Calculated properties

Calculations on triclinic Li$_{2}$Hg$_{2}$O$_{2}$(O$_{2}$) in P-1 with G0W0@r2SCAN yield a minimum over k of E$_{c}$(k) − E$_{v}$(k) in r2SCAN-based G0W0 of 2.31 eV and a lowest direct bandgap relative to the fundamental bandgap (one-shot GW from r2SCAN) of 0.03 eV.

Calculations on monoclinic As$_{2}$O$_{5}$ in C2/c with r2SCAN+rVV10 yield a net magnetic moment μ of 0.0 Bohr magnetons per atom.